Calculated properties

1. Cs2SiF6 (Fm-3m), at 5 gigapascals: DFT (PBE) CBM effective mass 0.59 m₀
2. sodium manganese arsenide (NaMnAs) (P4/nmm), under biaxial strain of -1.2% in the (110) plane: DFT-LDA (remark: doubtful: the gap is so narrow that the bands may be inverted) CBM effective mass 1.51 m₀
3. YSc2B3N6 (C2): DFT (PBEsol) CBM effective mass 0.84 m₀
4. ilmenite-type CaSnO3, at 9 gigapascals: PBE+D3(BJ) CBM effective mass 0.39 m₀
5. BiCl3, sheet, +1.6% uniaxial strain in its plane, at right angles to a shortest lattice vector: DFT (PBE) CBM effective mass 0.81 m₀
6. RbAlSiO4 (P63), uniaxial ε_[11-20] = +3%, ε_⊥ = 0: DFT (PBE) CBM effective mass 0.46 m₀
7. aluminum indium nitride (AlInN2) (Cm), under biaxial strain of -0.75% in the (001) plane: r2SCAN meta-GGA CBM effective mass 0.19 m₀
8. lead mercury sulfide (Pb2HgS3) (P-3m1): DFT-LDA (remark: doubtful: the gap is so narrow that the bands may be inverted) CBM effective mass 0.15 m₀
9. LiPO2H2 (C2/m): PBE+D3(BJ) (remark: doubtful) CBM effective mass 1.10 m₀
10. hafnium zirconium oxide (HfZrO4) (P-4m2): DFT (PBEsol) CBM effective mass 0.85 m₀
11. lanthanum yttrium oxide (LaYO3) (R-3c): DFT-LDA CBM effective mass 0.65 m₀
12. CdP2SnS6 (R-3), R-3 order with 100% unlike pairs: DFT-LDA CBM effective mass 0.47 m₀